DFT results

crystal, space group, case, theory, remark, result
diamond-cubic germanium, Fd-3m, "substitutional Te (Te_Ge), at the measured lattice, charge +2, atom: Ge with 3 Ge at 2.45 Å and 1 Te at 2.71 Å, 2.7 Å from the defect", HSE06 ΔSCF on r2SCAN geometries, such values missed their lab check; one k-point can split like atoms by about 0.3 eV, core-level Ge 2p binding-energy shift (relative to the perfect crystal) 0.98 eV
nitrided GeO2 on Ge(001), -, Ge atom (bonded to 4 Ge at 2.45 to 2.47 Å; 8.0 Å into the Ge from the interface) in a stack, HSE06 ΔSCF, atoms' shifts narrowly missed their lab check; one small model of the interface, core-level Ge 2p binding-energy shift (relative to the mean line inside the Ge) 0.00 eV